Calculated properties

| crystal | symmetry | case | theory | remark | result |
|---|---|---|---|---|---|
| GaP | F-43m, no. 216 | P recoil, 144-atom cell, T = 0 K, struck atom bound to 4 Ga atoms, initial momentum tilted about 3° from [111] and 68° from the direction of a bonding partner, Ga atom 4.0 Å forward along the recoil axis at a lateral offset of 2.0 Å | r2SCAN molecular dynamics | - | maximum excursion d_max of the primary knock-on atom (PKA) following a recoil of 6.91 eV 2.09 angstrom; maximum excursion d_max of the primary knock-on atom (PKA) following a recoil of 8.29 eV 2.30 angstrom; maximum excursion d_max of the primary knock-on atom (PKA) following a recoil of 9.95 eV 2.59 angstrom; maximum excursion d_max of the primary knock-on atom (PKA) following a recoil of 10.9 eV 2.87 angstrom; maximum excursion d_max of the primary knock-on atom (PKA) following a recoil of 11.9 eV 5.04 angstrom; maximum excursion d_max of the primary knock-on atom (PKA) following a recoil of 13.1 eV 5.25 angstrom |
| Ge(110) surface with all other surface sites capped by H | - | reaction I* + H* → HI(g) (recombinative desorption) at two top atoms that face each other across a trough (Ge-I and Sn-H), slab model with a 1.36 nm² lateral cell | HSE06-D3(BJ)//r2SCAN+rVV10 with a ωB97M-V cluster correction | r2SCAN+rVV10 missed its lab check on barriers; no saddle was found | forward reaction barrier, Ea,fwd 2.83 eV |
| α-quartz SiO2 | - | P substitutional on Si next to H in an interstitial position, total spin moment of 1 μB in the +1 charge state and 0 μB in the 0 charge state, with a metastable structure in the 0 charge state | HISS | it has rearranged away from the named sites; one charge is never the lowest (negative U); such values missed their lab check | vertical transition energy for radiative electron capture, initial charge state +1 3.32 eV; vertical photoionisation energy for electron release from charge state 0 7.41 eV; vertical photoluminescence energy for hole capture at charge 0 1.56 eV; optical ionization energy (vertical) for hole detrapping from charge +1 5.66 eV |
| amorphous indium gallium zinc oxide with an atomic ratio of In:Ga:Zn = 2:1:3 | - | O atom (bonded to 3 In and 1 Zn; 3.64 Å from the defect) at an O vacancy (charge +2; the missing O was bonded to 3 In and 1 Zn; nearest metals In at 2.2 Å, Zn at 2.4 Å, In at 2.4 Å, In at 2.5 Å and Zn at 2.8 Å) | HSE06 on r2SCAN geometries | such values missed their lab check; a learned potential made the glass | oxygen-17 quadrupolar coupling C_Q 3.11 MHz |
| interstitial H in the HfO2/Ge(001) interface region | - | interface 2, lower Ge (001) face/HfO2, 5.3 Å on the Ge side, 2 Ge coordination for charge +1, 1 Ge coordination for charge -1 | TASK | one site in one model; shallow levels aren't counted; its depth differs with its charge | stable charge state at the Ge VBM 1 e; stable charge state with the Fermi level at the conduction band minimum of Ge -1 e |
| gas-phase protolysis Rh(acac)(cod) + (CH3)3CNH2 → Rh((CH3)3CNH)(cod) + Hacac | - | Hacac: acetylacetone (enol), acac: acetylacetonate, cod: 1,5-cyclooctadiene | collision-limit rate theory on PW6B95-D3(BJ)//ωB97X-D3(BJ) | the same calculation in ωB97M-V missed its lab check on rates; no saddle was found, and the real rate may be far lower | upper bound on log10 k_HPL at 100 °C (k in cm³/molecule/s) -30.0; upper bound on log10 k_HPL at 200 °C (k in cm³/molecule/s) -25.5; upper bound on log10 k_HPL at 300 °C (k in cm³/molecule/s) -22.6; upper bound on log10 k_HPL at 400 °C (k in cm³/molecule/s) -20.5 |
| a single Os adatom on Au(100) | - | - | r2SCAN+rVV10 | this method missed its lab check on metal adatoms; one such structure, met by chance | adsorption energy referenced to the free atom, for the incorporated or reconstructed state -5.090 eV |
| HF/Ge(100) at a coverage of 1.6 HF per nm² (starting from the clean p(2×2) buckled-dimer surface) | - | recoil ejection of GeF from the surface, recoil: 6.676 eV to whole GeF, direction: outward normal, Ge-Ge bonds to surface: 3, depth of group's Ge below highest atom: 1.68 Å, cell: 1.28 nm², temperature: 0 K, one trajectory | r2SCAN molecular dynamics | - | normal component of the GeF kinetic energy after 14.8 fs 5.86 eV; normal component of the GeF kinetic energy after 29.8 fs 4.35 eV; normal component of the GeF kinetic energy after 47.8 fs 3.26 eV; normal component of the GeF kinetic energy after 67.3 fs 2.63 eV; normal component of the GeF kinetic energy after 89.8 fs 2.07 eV; normal component of the GeF kinetic energy after 115.3 fs 1.55 eV |
| OH2 substituting for S in freestanding monolayer 2H-MoS2 | - | - | HSE06 | the same atoms are lower as another defect; such values missed their lab check | trap level Et − Ev (+/2+) 0.41 eV; trap depth Ec − Et (+/2+) 1.82 eV; CTL (+2/+1) w.r.t. vacuum -5.97 eV; trap level Et − Ev (0/+) 0.73 eV; donor ionization energy (0/+) 1.49 eV; CTL (+1/0) w.r.t. vacuum -5.65 eV |
| amorphous gallium-zinc oxide (1:1 Ga:Zn) | - | O atom (neighbours Ga at 1.94 Å (which has 4 O), Zn at 2.05 Å (4 O), Zn at 2.09 Å (5 O), Zn at 2.10 Å (5 O)), defect-free quenched configuration #1, spectral broadening 1 eV, measured ZnO peak used as the energy calibration standard | LAK with a full core hole on r2SCAN geometries | not checked against measurements; a learned potential made the glass | O K-edge XANES peak height (absolute cross section, peak 1 of 4) 1.05 Mb; O K-edge XANES peak height (absolute cross section, 2nd of 4 peaks) 0.78 Mb; peak absorption cross section σ_peak at the oxygen K edge (3rd peak out of 4) 0.54 Mb; photoabsorption cross-section σ at O K-edge peak 4 of 4 0.50 Mb |
| dissociation of adsorbed Al(CH3)2Cl into adsorbed Al(CH3)2 and Cl on the Ta-covered, Al-terminated Al3Ta(110) surface (17.9 Ta nm⁻²) | - | slab area 1.4 × 10⁻¹⁴ cm² per cell | harmonic transition-state theory on rev-vdW-DF2 | this method missed its lab check on clean surfaces' barriers; no saddle was found on the path; may be too fast, as any rise to the separated fragments isn't counted | common logarithm of the reaction probability per molecule striking the surface from the gas at 300 °C 0.0 |
| nitrogen on the oxygen site with added fluorine near the interface of a-HfO2 on a-In2O3 | - | 0.6 angstroms inside the In2O3 (amorphous) from interface 1 | r2SCAN | one site in one model; includes a wider rearrangement of the stack; the defect moves or rebonds away from this site; an unsure charge correction; its depth differs with its charge; not checked against measurements | binding energy of F relative to a free F atom (positive if bound), charge state +4 before and after binding 4.79 eV; binding energy of F relative to a free F atom (positive if bound), charge state +3 before and after binding 4.58 eV |
| single CuInP2S6-type layer of AgLaP2Se6 | - | downward-pointing dipole, relaxed from a polar starting structure | HSE06 on r2SCAN+rVV10 geometries | not checked against measurements; another form is lower than the polar one | valence band edge Ev at the zone centre relative to the vacuum above the top surface -6.534 eV; K-valley conduction band edge Ec relative to the vacuum level on the upper side -3.852 eV |
| GaMe3 adsorbed on zinc-blende ZnS(110), with one H2S for each top Zn, a third of them split into SH and H | - | molecularly adsorbed at 0.82 per nm² | r2SCAN+rVV10 | - | closest bonding distance of adsorbate Ga to surface S 2.59 angstrom; largest change in Ga–C bond distance upon adsorption 0.039 angstrom |
| reaction Ru(Me-amd)2(CO)2(g) → Ru(s) + 2 CH3NC(CH3)NCH2(g) + 2 CO(g) + H2(g) | - | Me-amd: N,N'-dimethylacetamidinate | optB88-vdW//rev-vdW-DF2 | this method missed its lab check, putting depositions too far uphill | ΔG_rxn (400 °C, each gas at 1 bar) 0.21 eV |
| β-Si3N4 | - | Hf substitutional on Si next to a Si antisite on the N site, charge state +3, at the N site coordinated by 3 Si at 1.73–1.74 Å | r2SCAN | such values missed their lab check; the frozen core may make Si's shifts 10 to 20% too large | Si 2p ΔBE (initial state, defective minus perfect crystal, 2-atom average at 2.0 Å from the defect center) 0.68 eV; initial-state Si 2p BE shift vs. pristine bulk (one atom, 2.7 Å from defect center) 2.31 eV; initial-state Si 2p BE shift vs. pristine bulk (one atom, 3.0 Å from defect center) 1.64 eV |